Formula; Symmetry; System; Functional; Remark; Result
amorphous SiO2 surface model (OH coverage = 4.1 nm⁻²); -; band of the umbrella of CH3 bonded to N (2 modes per cell) at the reacting site after the step O-H* + O-Hf(NEtMe)3* → (O)2Hf(NEtMe)2* + HNEtMe (earlier: Hf(NEtMe)4 binds at O-H and loses NEtMe as HNEtMe), cell area 1.5 nm²; DFT-PBEsol; "such values missed their lab check in r2SCAN+rVV10; one small patch, and a learned potential made the glass; the product may have lower forms"; intensity-weighted mean harmonic frequency 1382 1/cm
rhombohedral Li2AgGe; R-3m; geometry optimized at the r²SCAN level; HSE06 + Boltzmann transport with a constant mean free path; "the same calculation in r2SCAN missed its lab check; so anisotropic that a polycrystal's value can lie far from the mean"; "effective carrier density derived from the magnitude of the averaged Hall coefficient at 295 K 1.54 ×10²² cm⁻³; Hall mobility μH at 295 K per nanometer of mean free path 1.75 cm²/Vs"